When a shorted KNbO$_{3}$ FeCAP (P4mm phase, (001) orientation) with SrO-terminated SrVO$_{3}$(001) on both sides (17 cation planes thick, ending in NbO2, cubic perovskite SrVO3 strained to fit the film, abrupt single-domain model, at the interface that the polarization points away from) is calculated with r²SCAN+rVV10 (remark: not checked against measurements), the N$_{contacts}$/A for Nb(film)–O(electrode) is 6.3 per nm², the min. contact length (film Nb to electrode O) is 2.06 Å, the average Nb(film)–O(electrode) contact distance is 2.06 Å, the N$_{contacts}$/A for O(film)–Sr(electrode) is 25.4 per nm², the min. contact length (film O to electrode Sr) is 2.77 Å and the average O(film)–Sr(electrode) contact distance is 2.77 Å.